First-principles data

Li3FeN2 (space group Ibam) by r2SCAN → formation energy -0.56 eV per atom
RuSi2 (space group Cmce), holes by HSE06 + SOC → Seebeck coefficient at 300 K (doping 1e+18 per cm³) 284 μV/K, Seebeck coefficient at 300 K (doping 1e+19 per cm³) 114 μV/K, Seebeck coefficient at 300 K (doping 1e+20 per cm³) 39 μV/K
Mg2ScTaO6 (space group R3) by r2SCAN → spontaneous polarisation 82.8 μC/cm², switching barrier upper bound 79.9 meV/atom, polar well depth upper bound 46.7 meV/atom, ideal switching field upper bound 51.8 MV/cm, non-polar reference's energy above the crystal 46.7 meV/atom
Ni2FeTaO6 (space group R3) by r2SCAN+U and HSE06 → elastic constant (C15) -0.3 GPa
Cs3VO(CO3)(O2)2 (space group Cm) by r2SCAN → powder d 2.16 pm/V, largest d with pump and harmonic polarised alike 4.80 pm/V, Miller ratio 0.475 pm/V
defect chalcopyrite zinc gallium selenide (space group I$\bar{4}$, No. 82) by r2SCAN → electron Frohlich coupling 0.411, electron polaron binding 12 meV, electron polaron mass 0.18 m_e, hole Frohlich coupling 0.879, hole polaron binding 26 meV, mean longitudinal polar phonon 29 meV
AgCd$_{2}$GaS$_{4}$ (space group I$\bar{4}$2m, No. 121) by r2SCAN → nearest neighbours (Ga–S) 2.29 Å, nearest neighbours (Cd–S) 2.54 Å, nearest neighbours (Ag–S) 2.58 Å
SrInF5 (space group C2/c), at 300 K by r2SCAN → lattice thermal conductivity (a) 2.5 W/(m K), lattice thermal conductivity (b) 1.8 W/(m K), lattice thermal conductivity (c) 2.5 W/(m K)
BaSr$_{2}$Mn$_{2}$Si$_{4}$O$_{14}$ (space group C2, No. 5) by r2SCAN+U and HSE06 (remark: signs depend on the cell's orientation) → piezoelectric stress coefficient (e14) -0.02 C/m², piezoelectric stress coefficient (e16) 0.35 C/m², piezoelectric stress coefficient (e21) 0.34 C/m², piezoelectric stress coefficient (e22) -0.15 C/m², piezoelectric stress coefficient (e23) 0.11 C/m², piezoelectric stress coefficient (e25) -0.09 C/m²
LiTiO(PO4) (space group Pnma) by r2SCAN → calculated band gap 3.66 eV
Ag(C$_{4}$H$_{4}$N$_{2}$)(NO$_{2}$) (space group C2/c, No. 15) by r2SCAN+rVV10 → vibrational free energy (50 K) 174 meV/atom, vibrational free energy (100 K) 171 meV/atom, vibrational free energy (200 K) 162 meV/atom, vibrational free energy (298 K) 148 meV/atom, vibrational free energy (600 K) 82 meV/atom, vibrational free energy (1000 K) -45 meV/atom
BaMgPF (space group P4/nmm, No. 129) by r2SCAN → static dielectric constant 13.2
pyroxene NaMnGe$_{2}$O$_{6}$ by r2SCAN+U and HSE06 → highest polar longitudinal frequency 934 cm-1
ZrIrBi (space group F$\bar{4}$3m, No. 216), absolute temperature 300 K by r2SCAN → median free path (heat carriers) 72 nm, median speed (heat carriers) 2.2 km/s, median lifetime (heat carriers) 28 ps
Sc$_{8}$Te (space group P$\bar{6}$2m, No. 189) by PBEsol + SOC → highest phonon energy 32 meV
BaZrSiO5 (space group C2/c) by r2SCAN (remark: has imaginary modes) → most imaginary phonon frequency -42 cm-1, highest phonon frequency 964 cm-1, highest longitudinal phonon frequency at gamma 952 cm-1
Ca$_{2}$HfO$_{4}$ (space group Pbca, No. 61) by r2SCAN → electron Frohlich coupling 2.93, electron polaron binding 216 meV, electron polaron mass 1.8 m_e, mean longitudinal polar phonon 71 meV
MgW$_{4}$O$_{12}$ (space group P1, No. 1) by r2SCAN+U and HSE06 (remark: signs depend on the cell's orientation) → piezoelectric stress coefficient (e31) -0.49 C/m², piezoelectric stress coefficient (e32) -0.73 C/m², piezoelectric stress coefficient (e33) 1.04 C/m², piezoelectric stress coefficient (e34) -0.22 C/m², piezoelectric stress coefficient (e35) 0.13 C/m², piezoelectric stress coefficient (e36) 0.03 C/m²
AgBiSnS3 (space group P21/m) by r2SCAN + SOC (remark: The undoped crystal's own electrons and holes change the coefficient by 10 μV/K or more up to 10¹⁸ per cm³ at 900 K, and the second set's often at heavier doping and lower temperature too. Those values hang on the gap, and on giving electrons and holes the same relaxation time. r2SCAN usually makes a gap too narrow. HSE06 gives these bands a gap of 1.23 eV) → undoped Seebeck coefficient (600 K) -41 μV/K, undoped Seebeck coefficient (900 K) -82 μV/K
SnSbF5 (space group Cc) by r2SCAN → elastic constant (C44) 13.8 GPa, elastic constant (C55) 14.8 GPa, elastic constant (C66) 5.3 GPa, elastic constant (C15) 16.5 GPa, elastic constant (C25) -1.5 GPa, elastic constant (C35) 8.3 GPa
CuIn$_{2}$SeS$_{3}$ (space group P1, No. 1) by r2SCAN → mean on site force constant (Cu) 86 N/m, mean on site force constant (In) 139 N/m, mean on site force constant (Se) 108 N/m, mean on site force constant (S) 119 N/m
CaMg$_{2}$S$_{3}$ (space group P$\bar{3}$m1, No. 164) by HSE06 → electronic permittivity 4.84, refractive index 2.20, birefringence 0.006, reflectance below the gap 0.140, electronic polarisability 15.6 Å³ per formula unit
CsLa2CuSe4 (space group Cmcm) by r2SCAN+rVV10 (remark: without LO-TO splitting) → highest zone-center phonon 204 cm⁻¹
germanium(IV) sulfate (space group C2/c, No. 15) by r2SCAN+rVV10 → mean phonon frequency (Ge) 269 cm-1, mean phonon frequency (S) 663 cm-1, mean phonon frequency (O) 532 cm-1